DFT results

IrPt2Zn (P4/mmm) by PBEsol -> V/N 14.3 Å^3/atom
NbNi4Ga (C2/m) by HSE06 (remark: doubtful: it relaxed to a cell whose proportions differ from the given one's by over 8%) -> elastic Debye temperature θ_D 343.6 K